First-principles data

α-cristobalite SiO2(101) at a surface fluorine coverage of 4.9 nm⁻², surface F atom (bonded to Si, and to Al of the adsorbate; 0.4 Å below the adsorbate-free surface's top heavy atom) beside intact adsorbed AlCl3, adsorption density 0.61 nm⁻² by PBEsol ΔSCF on r2SCAN+rVV10 geometries (remark: its lab check passed, but had no case like this) -> BE(F 1s) relative to E_vac of the surface prior to adsorption (single-line experimental calibration) 694.54 eV
silicon (Si), N–H defect pair (N_Si–H_i), charge 0, C3v symmetry, local vibrational mode: the 2nd highest of 3, 2-fold degenerate by HSE06 at r2SCAN's lattice -> vibrational wavenumber in the harmonic approximation using a cell with 64 sites and a single k point 694 1/cm
thermal ALD of iridium on (111)-oriented iridium by sequential exposure to Ir(C2H4)2(acetylacetonate) and HCOOH, doses: 10 Pa for 2 s then 100 Pa for 10 s, with 5 s purges, acac: acetylacetonate by a mean-field microkinetic model on r2SCAN+rVV10//rev-vdW-DF2 (worse than guessing on published processes) (remark: this model missed its lab check; the model has no sink for the precursor's carbon, so any that stays limits growth; self-limited growth, with solid C favoured) -> net Ir GPC at 200 °C 0.16 atoms/nm², net Ir GPC at 300 °C 1.6 atoms/nm², net Ir GPC at 400 °C 1.9 atoms/nm²
polar o-phase (Pca21) Hf0.5Zr0.5O2 (011) film with 12 layers of metal ions and vacuum on both sides, P along c, Hf and Zr ordered on alternate planes, F⁻ adsorption on the positive side and F-for-O substitution on the negative side, 1 of each per 37 Å² by LDA on r2SCAN+rVV10 geometries (remark: not checked against measurements; rough, as the bare film leaves this phase) -> formation energy per surface charge pair from the bare film and HF, with H2O as byproduct (negative values are favorable) -2.696 eV
the reaction PH* → H* + P* on Si-terminated MnP-type RhSi(011) (axes b < a < c) by RPBE//rev-vdW-DF2 (remark: not checked against measurements) -> reaction energy relative to isolated adsorbed species, without coadsorbate interactions -0.23 eV
2H-WS2 (P63/mmc), C on S's site next to a vacancy of W, 2H polytype, at the measured lattice, charge 0, atom: C with 3 S at 1.79 to 1.81 Å and 2 W at 2.21 to 2.62 Å, part of the defect by r2SCAN -> C Bader charge q (ground state) -0.57 e
amorphous InGaZnO4 with a low mass density of 5.24 g cm⁻³, Zn atom (with a share of the trapped electrons; neighbours O at 1.95, 1.99 and 2.03 Å; nearest metal Ga at 2.47 Å; 1.5 Å from the defect) at an O vacancy holding one H (charge -1; as H on metal; the missing O was bonded to 2 Ga and 1 Zn; nearest metals Zn at 1.5 Å, Ga at 1.7 Å, Ga at 2.1 Å, In at 3.3 Å and In at 3.8 Å) by r2SCAN (remark: a learned potential made the glass; metals trap two of the electrons, and in HSE06 such forms are almost never as stable as charge +1) -> defect-induced increase in the s-electron population of the atom's sphere 0.05
pair of neutral B and Lu atoms in vacuum, spin treatment: unrestricted, state: lowest found by scalar-relativistic PBE0 (remark: unlike r2SCAN's) -> twice the total spin projection (2S_z) at 0.2 Å 2, twice the total spin projection (2S_z) at 0.3 Å 0.00
amorphous In-Ga-Zn oxide (In:Ga:Zn = 4:2:3), Ga atom (neighbours O at 1.81, 1.81 and 1.97 Å; H at 1.58 Å; nearest metal In at 2.91 Å; 1.58 Å from the defect) at an O vacancy holding one H (charge +1; as H on metal; the missing O was bonded to 1 In, 1 Ga and 1 Zn; nearest metals Ga at 2.0 Å, Zn at 2.0 Å, In at 2.2 Å, In at 3.2 Å and In at 3.3 Å) by r2SCAN ΔSCF (remark: not checked against measurements; a learned potential made the glass; includes a lasting rearrangement of the glass; without the cell's charged background, about 0.2 eV higher per unit of positive charge) -> Ga 2p BE shift vs. mean Ga BE of the defect-free film 0.35 eV
silicon carbide (SiC) (P6_3mc), Si knock-on, 4H polytype, PKA on one of the inequivalent sites with 4 C nearest neighbors, 192-atom supercell at 0 K, recoil toward a bonded neighbor about 3° off that bond axis, 3° from the closest bond direction, 109° from the c axis, impact parameter 0.1 Å with the C atom 1.9 Å ahead, single trajectory at a PKA energy of 22.6 eV by r2SCAN molecular dynamics -> time of maximum potential energy 47.5 fs, PKA displacement magnitude Δr at maximum E_pot 0.80 Å, minimum C–C distance reached in the cell 1.25 Å, C–Si distance of closest approach in the simulation cell 1.31 Å, minimum Si–Si distance reached in the cell 2.19 Å
pair of neutral Sc and Zn atoms in vacuum, lowest state found, repulsive part of V(R), classical collision of moving Sc with stationary Zn, lab-frame projectile energy by scalar-relativistic r2SCAN (remark: not checked against measurements) -> nuclear stopping cross section at 169 eV 281 eV Å², nuclear stopping cross section at 506 eV 493 eV Å², nuclear stopping cross section at 1688 eV 851 eV Å², nuclear stopping cross section at 5063 eV 1300 eV Å²
the Σ19 (331)[1-10] symmetric tilt grain boundary in diamond-cubic C by RPA (remark: not checked against measurements; a coarse k-mesh) -> interfacial energy of the grain boundary 1.845 J/m²
loss of one F atom from adsorbed SiF2I to the Ni/Si-terminated NiSi(111) surface, leaving SiFI* and F* by r2SCAN+rVV10//rev-vdW-DF2 (remark: not checked against measurements; the surface itself rearranges; an adsorbate has partly split) -> reaction energy relative to isolated adsorbed species, without coadsorbate interactions -0.70 eV
gas-phase reaction SiH2Cl2 + H2O → SiH2Cl(OH) + HCl by PBE0-D3(BJ) (remark: not checked against measurements; the barrier from the reactants' complex may be much higher) -> apparent enthalpy barrier of the single step at 298 K, relative to infinitely separated reactants 49.8 kJ mol⁻¹, ΔS‡ (298 K, 1 bar), one step, relative to separated reactants -147 J/(mol K)
pair of neutral F and Br atoms in vacuum, lowest state found, repulsive part of V(R), classical collision of moving Br with stationary F, lab-frame projectile energy by scalar-relativistic r2SCAN (remark: not checked against measurements) -> nuclear stopping cross section at 521 eV 421 eV Å², nuclear stopping cross section at 1562 eV 780 eV Å², nuclear stopping cross section at 5206 eV 1250 eV Å², nuclear stopping cross section at 15617 eV 1680 eV Å²
gas-phase reaction GaMe2(CF3) → GaMe(CF3) + Me by a collision-limit estimate on r2SCAN-D4//PBE0-D3(BJ) (remark: not checked against measurements) -> upper limit of log10 k∞ (k∞ in s⁻¹) at 200 °C -15.2, upper limit of log10 k∞ (k∞ in s⁻¹) at 300 °C -9.5, upper limit of log10 k∞ (k∞ in s⁻¹) at 400 °C -5.5
layered perovskite Sr3Ti2O7 (Ruddlesden-Popper type) with Pb occupying 2 of the Sr sites in every 2 formula units, energetically most favorable arrangement found, stress-free cell (P-1) by DD-PBE0 on r2SCAN+rVV10 geometries (remark: not checked against measurements) -> calculated band gap 2.92 eV
AlH3Br adsorbed on Al-terminated Al3Ta(110) by rev-vdW-DF2 -> shortest bond between an Al atom of the adsorbate and an Al atom of the surface 2.69 Å, shortest Al–Ta bond length between adsorbate and surface 2.72 Å, shortest Br–Al bond length between adsorbate and surface 2.65 Å, shortest H–Al bond length between adsorbate and surface 1.73 Å, Al–Br bond length in the adsorbate 2.50 Å, r_max(Al–H), adsorbate-internal bonds 1.88 Å
CH2CHCCH adsorbed on Al/Rh-terminated RhAl(110) by detailed balance with unit sticking on RPBE//rev-vdW-DF2 (remark: the same calculation in rev-vdW-DF2 missed its lab check on binding energies) -> desorption rate constant at 200 °C, log10(k/s⁻¹) 6.8, desorption rate constant at 300 °C, log10(k/s⁻¹) 8.9, desorption rate constant at 400 °C, log10(k/s⁻¹) 10.4
Ge (Fd-3m), Sb on Ge's site at the coherent twin boundary on (111), charge 0, with its carrier, as in a heavily doped crystal, relative to its site in the bulk by PBEsol on rescaled r2SCAN geometries (VASP) (remark: not checked against measurements) -> site energy at 1.2 Å from the fault center (hexagonal stacking) -0.052 eV, E_seg (cubic stacking, 2.1 Å from the fault midplane) -0.029 eV
aqueous cleavage of the Si-N bond of SiF2-NH in the ring SiF2NH(SiH2NH)2 (a cluster model of silicon nitride) by F⁻, 3 additional explicit water molecules, 1 M etchant, associative mechanism by ωB97M-V/SMD//B3LYP-D4 (remark: this method missed its lab check) -> electronic energy of the adduct (third intermediate) referenced to the infinitely separated reactants -89.4 kJ mol⁻¹, electronic energy of TS4 (Si–N bond cleavage) relative to the separated reactants -85.5 kJ mol⁻¹, electronic energy of the exit-channel complex relative to the separated-reactant asymptote -127.0 kJ mol⁻¹
Mo(CO)6 on CO/Mo(110) at a precoverage of 9.1 CO/nm², surface cell area 1.75 nm² by rev-vdW-DF2 (remark: a rough estimate, and no saddle; the path's top lies elsewhere) -> E_barrier for adlayer penetration, from the gas phase 0.21 eV
the gas-phase reaction Si(CH3)3(OCH3) + SiH3OH → Si(CH3)3(OSiH3) + CH3OH, second reactant: a molecular model of a lone silanol, in its smallest model; surface modeled: silica by ωB97M-V//ωB97X-D3(BJ) (remark: not checked against measurements) -> enthalpy of reaction at 298 K -17.7 kJ mol⁻¹, Gibbs free energy change for the reaction at 100 °C and 1 bar -19.1 kJ mol⁻¹, Gibbs free energy change for the reaction at 200 °C and 1 bar -19.0 kJ mol⁻¹, Gibbs free energy change for the reaction at 300 °C and 1 bar -18.7 kJ mol⁻¹, Gibbs free energy change for the reaction at 400 °C and 1 bar -18.3 kJ mol⁻¹
zirconium trialuminide (Al3Zr) (I4/mmm), Cl interstitial (Cl_i), D0₂₃ structure by r2SCAN + defect scattering theory (remark: not checked against measurements; a host atom left its site as it relaxed) -> Δρ0,avg/c in the dilute limit 45.1 μΩ cm per at.%, Δρ0,a/c in the dilute limit 36.4 μΩ cm per at.%, Δρ0,c per at.% in the dilute limit 62.4 μΩ cm per at.%